2×1-reconstructed Si(001), otherwise H-terminated, reaction GeH3* → GeH* + H2(g) (elimination from an adsorbed fragment; the group's H leaves with one of its own H atoms) at the two atoms of one dimer (Ge-GeH3 and Ge-H), 2.36 nm² cell / ωB97M-V//r2SCAN+rVV10 (remark: not checked against measurements) / reaction energy with products at infinite separation: 1.44 eV / ΔEr to the adsorbed product state, prior to desorption: 1.34 eV / energy cost of desorbing the gaseous product from the surface: 0.10 eV
loss of F⁻ from gaseous GeF3I⁻ to give GeF2I / ωB97M-V//ωB97X-D3(BJ) (remark: not checked against measurements) / E_diss at 0 K: 3.82 eV
gas-phase dissociative electron attachment e⁻ + MoO2Cl2(NHMe2) → MoO2Cl2⁻ + HNMe2 / B2GP-PLYP-D3(BJ)//ωB97X-D3(BJ) (remark: not checked against measurements) / thermochemical threshold Eth(0 K): -1.36 eV
4H-SiC(000-1) with a single hydrogen atom chemisorbed on each first-layer C atom, etch step (*Si)3CH + H2O(g) → (*Si)3C(OH) + H2(g) (H2O replacing H), 0.98 nm² cell / r2SCAN+rVV10 (remark: on the hexagonally stacked one of this polytype's two terraces) / zero-point energy correction to the barrier relative to the adsorbed reactant: -0.17 eV / ZPE correction to the transition-state energy relative to the separated reactants: -0.14 eV / zero-point energy correction to the adsorption energy prior to reaction: 0.03 eV / vibrational zero-point energy of the separated products relative to that of the separated reactants: -0.20 eV
H-Si(100) surface (2×1, 1 H on each dimer atom), etch step (*Si)2(*SiH)SiH + HCl(g) → (*Si)2SiHCl + *SiH2 (HCl breaking the Si-Si dimer bond; doped with P; P in place of a subsurface Si, two bonds from the site), 1.18 nm² cell / r2SCAN+rVV10 (remark: a state is metallic, and so sensitive to the k-mesh; for very heavy doping, and the dopant's effect is uncertain by about 0.1 eV) / ZPE correction to the reaction energy (separated reactants → product): 0.07 eV
Nb–Hf pair (neutral atoms, isolated), lowest electronic state found, relative to the separate atoms / scalar-relativistic r2SCAN (remark: not checked against measurements; lacks spin-orbit coupling, which matters here) / interatomic potential at 1.1 Å: 129.1 eV / interatomic potential at 1.2 Å: 79.24 eV / interatomic potential at 1.3 Å: 48.04 eV / interatomic potential at 1.4 Å: 28.21 eV / interatomic potential at 1.5 Å: 15.76 eV / interatomic potential at 1.6 Å: 8.091 eV
amorphous indium gallium zinc oxide with an atomic ratio of In:Ga:Zn = 5:1:6, In atom (bonded to 6 O at 2.10 to 2.29 Å), defect-free, quenched sample 4 / LAK on r2SCAN geometries (remark: such values missed their lab check, which had only other elements; a learned potential made the glass) / C_Q(¹¹⁵In): 135 MHz
polar o-phase (Pca21) ZrO2 (111) film with 8 layers of metal ions and vacuum on both sides, polar axis c, with 1 × (OH⁻ added on the positive face and H⁺ added on the negative face) per 46 Å² cell / LDA on r2SCAN+rVV10 geometries (remark: not checked against measurements; sensitive to the arrangement of H) / vacuum level (VL) offset of the +P face with respect to the −P face: 0.49 eV
CoV3 (Pm-3n) / r2SCAN + Boltzmann transport with electron-phonon scattering (remark: this method missed its lab check) / ρph(295 K): 21.9 μΩ-cm / phonon-limited electron mean free path at 295 K, calculated as ρλ divided by the phonon-limited resistivity: 6.35 nm
cation-codoped polar orthorhombic Hf0.5Zr0.5O2 containing Ga (6.25% of cation sites) and Ta (6.25% of cation sites), stress-free, one quasi-random Hf14Zr14Ga2Ta2O64 cell, uniform polarization reversal with the polar and spacer layers swapping roles / r²SCAN (remark: not checked against measurements; another path to the same state is lower) / polarization switching barrier: 39.6 meV per formula unit
MgCp2 adsorbed on a free sheet of graphene, coverage 0.77 per nm², intact / r2SCAN+rVV10 in VASP (remark: not checked against measurements) / E_ads (negative for stable adsorption): -0.48 eV
gaseous HfF(NH3), name: amminefluorohafnium / ωB97X-D3(BJ) / hafnium–fluorine distance: 1.912 angstrom / hafnium–nitrogen distance: 2.362 angstrom / F–Hf–N angle: 175 °
H-loss channel forming Hf(O)H⁻ in DEA to gaseous Hf(O)H2 / B2GP-PLYP-D3(BJ)//ωB97X-D3(BJ) (remark: not checked against measurements) / thermochemical threshold Eth(0 K): 1.49 eV
low-cristobalite SiO2 (101) facet terminated by single silanols at 4.9/nm², surface O atom (bonded to H and Si, and to Hf of the adsorbate; 0.3 Å below the adsorbate-free surface's top heavy atom; one of 2 alike) beside intact adsorbed Hf(OMe)4, coverage 0.61 per nm² / r2SCAN ΔSCF on r2SCAN+rVV10 geometries (remark: its lab check passed, but had no case like this) / O 1s binding energy (referenced to the vacuum level of the adsorbate-free surface, calibrated to one measured line): 539.20 eV / ΔEB(O 1s) relative to the substrate line: 1.23 eV / initial-state part of BE(O 1s) − BE(substrate O 1s): 1.06 eV / core-hole screening contribution to the O 1s BE shift relative to the substrate signal: 0.17 eV
the gas-phase reaction Cu(hfac)2 → Cu(CF3C(O)CHCO)(hfac) + CF3, hfac: hexafluoroacetylacetonate / r2SCAN+rVV10//PBE0-D3(BJ) (remark: not checked against measurements) / enthalpy of reaction at 298 K: 311.7 kJ mol⁻¹
polar o-Hf0.5Zr0.5O2 with 6.25% of the cations replaced by Ti, (111) film at -3% biaxial strain, one quasi-random Hf15Zr15Ti2O64 cell, uniform polarization reversal with the polar and spacer layers swapping roles / GGA-PBEsol (remark: the same calculation in r2SCAN+rVV10 missed its lab check; real films switch at far lower fields) / intrinsic coercive field for forward switching, from the steepest slope of the energy path: 10.9 MV/cm / intrinsic Ec from the steepest slope of the path (backward): 10.8 MV/cm
InGaZnO4 (amorphous, quench rate = 3 K/ps), Zn atom (bonded to 4 O; 2.42 Å from the defect) at interstitial H (charge +1; as a hydroxyl; nearest metals Zn at 2.4 Å, Zn at 2.5 Å, In at 2.6 Å, In at 2.8 Å and Ga at 3.3 Å) / HSE06 on r2SCAN geometries (remark: such values missed their lab check; a learned potential made the glass) / electric quadrupole interaction constant C_Q(⁶⁷Zn): 22.8 MHz
reaction Ru(CH2CHCHCH2)(PhEt)* → Ru(cyclo[C(CHCH3)CHCHCHCHCH])(CH2CHCHCH2)* + H* on Ru(0001) precovered with 3.8 NH per nm², 1.59 nm² cell, PhEt: ethylbenzene / harmonic transition-state theory on rev-vdW-DF2 (remark: this method missed its lab check on clean surfaces' barriers; may be too fast, as any rise to the separated fragments isn't counted) / log10(kf/s⁻¹) at 200 °C: 13.0 / log10(kf/s⁻¹) at 300 °C: 13.0 / log10(kf/s⁻¹) at 400 °C: 13.0 / log10(sr) at 300 °C, with sr the reactive sticking coefficient without blocking by the layer: 0.0
Ga in place of Al at the 180° domain wall on (21-30) in wurtzite AlN, an IDB* with a kink every 2½ cells, whose step moves those kinks, charge 0, one defect per 123 Å² of wall / LDA on r2SCAN+rVV10 geometries (remark: not checked against measurements) / Eb (wall step through the defect, easier direction): 1.441 eV / activation energy of the single wall step that crosses the defect, taken in the harder direction: 1.441 eV / overall barrier to wall passage through the defect, lower-barrier direction: 1.557 eV / maximum cumulative energy rise as the domain wall passes the defect, harder direction: 1.557 eV / pristine-wall migration barrier for the same area of wall: 1.448 eV
bilayer 3R-MoSe2 with stacking sequence AbA-BcB from bottom to top, under a vertical pressure of 1 GPa, sites lettered from the bottom, anions in capitals / rev-vdW-DF2 with spin-orbit coupling (remark: not checked against measurements) / calculated E_gap: 1.1 eV
W at the Σ11 symmetric tilt grain boundary of bcc Mo with boundary plane (332) and tilt axis [1-10], one solute atom per 0.93 nm² / r²SCAN (remark: not checked against measurements) / free surface segregation energy E_seg (bulk Mo substitutional reference, most stable site on either fracture surface, exothermic negative): 0.01 eV
amorphous indium gallium zinc oxide with an atomic ratio of In:Ga:Zn = 10:1:1, O atom (neighbours In at 2.11 Å (which has 5 O), In at 2.19 Å (6 O), In at 2.24 Å (5 O), In at 2.33 Å (6 O)), defect-free, quenched sample 1, 1 eV broadening, energy scale calibrated to ZnO's measured peak / LAK with a full core hole on r2SCAN geometries (remark: not checked against measurements; a learned potential made the glass) / X-ray absorption cross-section σ at O K-edge peak 1 of 2: 0.95 Mb / peak absorption cross section at the oxygen K edge (2nd peak out of 2): 0.79 Mb
normally bonded O atom near the interface of amorphous Al2O3 on bixbyite In2O3(001), 1.1 Å into the amorphous Al2O3 from interface 2, total charge +1, reaction: O-H → H on another O, sought towards the channel's middle / HSE (remark: one path at one site in one model; not checked against measurements) / forward reaction barrier: 0.25 eV / reverse barrier: 0.38 eV / reaction energy (negative = exothermic): -0.13 eV
dissociative ionization of gas-phase IrHCl3 by electron impact to give IrHCl2⁺ + Cl + 2e⁻ / CCSD(T)//ωB97X-D3(BJ) (remark: not checked against measurements) / thermochemical threshold Eth(0 K): 12.03 eV